We ran DFT-r2SCAN on N on O's site next to Ta on Hf's site in monoclinic HfO2 (space group P21/c) (on the O site with 3 Hf neighbours at a mean 2.08 Å, net spin 1 μB at charge +3 and 0 μB at charge +2, in a metastable form at charge +2) (remark: one charge is never the lowest (negative U); the pair isn't bound at some charges; such barriers missed their lab check, and real ones can be far lower) and found that its electron capture barrier E_b (classical, CCD, initial charge state q = +3) is 1.42 eV and its Marcus electron-capture barrier, q = +3 is 1.19 eV. We ran HISS on Ga-site Na (Na_Ga) in monoclinic gallia (Ga sublattice position coordinated by 6 O atoms, mean separation 2.00 Å, total spin magnetization 2 μB (charge state +2), 1 μB (charge state +1)) (remark: from an extrapolated curve; such barriers missed their lab check, and real ones can be far lower) and found that its electron capture barrier E_b (classical, CCD, initial charge state q = +2) is 1.43 eV. We ran DD-r2SCAN on Ga-site Be neighboring Ga-site Ca (Be_Ga–Ca_Ga) in α-gallium mononitride (total spin moment of 0 μB in the 0 charge state and 1 μB in the -1 charge state) (remark: the carrier changes its orbital on the way; one vibration describes it poorly; such barriers missed their lab check, and real ones can be far lower) and found that its classical hole-capture energy barrier from the crossing of the configuration-coordinate curves, initial charge -1 is 0.35 eV. When W at an interstitial site (W_i) in corundum (aluminium oxide) (total spin moment of 1 μB in the +1 charge state and 0 μB in the 0 charge state) is calculated with DD-r2SCAN (remark: such barriers missed their lab check, and real ones can be far lower), the electron capture barrier E_b (classical, CCD, initial charge state q = +1) is 0.55 eV and the Marcus electron-capture barrier, q = +1 is 0.52 eV. We ran DD-r2SCAN on an oxygen divacancy (Vac_O–Vac_O) in ordered Hf0.5Zr0.5O2 (space group Pc, #7) (O sites coordinated by 2 Hf + 1 Zr (mean bond 2.11 Å) and by 2 Hf + 2 Zr (mean bond 2.19 Å), magnetic moment 0 μB for q = -2 and 1 μB for q = -3) (remark: one charge is never the lowest (negative U); the carrier changes its orbital on the way; from an extrapolated curve; such barriers missed their lab check, and real ones can be far lower) and found that its electron capture barrier E_b (classical, CCD, initial charge state q = -2) is 0.01 eV. When O-site F neighboring H at an interstitial site (F_O–H_i) in wurtzite zinc monoxide (space group P6_3mc, #186) (total spin moment of 1 μB in the +1 charge state and 0 μB in the 0 charge state) is calculated with DFT-r2SCAN (remark: one charge is never the lowest (negative U); the pair isn't bound at some charges; one vibration describes it poorly; such barriers missed their lab check, and real ones can be far lower), the electron capture barrier E_b (classical, CCD, initial charge state q = +1) is 0.01 eV and the classical hole-capture energy barrier from the crossing of the configuration-coordinate curves, initial charge 0 is 0.06 eV. We ran DD-r2SCAN on Ti-site Mn (Mn_Ti) in anatase (titanium(IV) oxide) (total spin moment of 4 μB in the -1 charge state and 5 μB in the -2 charge state) (remark: a lower electronic state was found; from an extrapolated curve; such barriers missed their lab check, and real ones can be far lower) and found that its electron capture barrier E_b (classical, CCD, initial charge state q = -1) is 0.07 eV and its Marcus electron-capture barrier, q = -1 is 0.08 eV. When a Ti vacancy defect (Vac_Ti) in antiferrodistortive strontium titanium oxide (overall spin moment 1 μB when the defect charge is -1, 0 μB when it is -2, metastable arrangement when it is -1) is calculated with HISS (remark: one charge is never the lowest (negative U); depends on the cell's size; may include a distortion of the host itself; such barriers missed their lab check, and real ones can be far lower), the electron capture barrier E_b (classical, CCD, initial charge state q = -1) is 0.25 eV.